r2SCAN on HSE06 geometries run on 2H-aluminium nitride, Zn_Al–Mg_Al complex, charge +1, spin 3/2, about C1 symmetry, nucleus: Al with 4 N at 1.87 to 1.91 Å, 1.91 Å from the atom with the most spin (remark: the ground state is unsure) finished: ²⁷Al C_Q = 4.70 MHz, Voronoi atomic spin population ρ = -0.003 electrons